First-principles data

orthorhombic Co2Sn3Pb in Fmm2
functional: PET-OMat-S (machine-learned potential)
remark: doubtful: the cell and its end members may not have kept one structure
energy relative to the composition-weighted average of CoSn2 and CoPb2 in their I4/mcm forms: 23.71 meV atom⁻¹